Hf$_{2}$O$_{8}$TiZr [P-4m2], +2.4% (001) biaxial strain by rSCAN => theoretical smallest direct gap 2.700 eV
GaInO$_{3}$ [R32] by PBE0@PBE => theoretical smallest direct gap 3.726 eV; vs observed: GaInO3 (β-Ga2O3 type, C2/m): band gap = 3.3 eV (approximate)
ZrO2 [P42/nmc], +3.38% shear strain between [110] and [001] by HSE06@PBE => theoretical smallest direct gap 6.217 eV; vs observed: ZrO2 (tetragonal, P42/nmc): smallest direct gap = 5.87 eV (film, nanostructure, 5 nm layers in Al2O3 nanolaminate, Al2O3 absorption subtracted, optical transmission and reflection)
HIKLi [P4mm], under biaxial strain of +3% in the (100) plane, other dimensions fixed by LDA => theoretical smallest direct gap 3.416 eV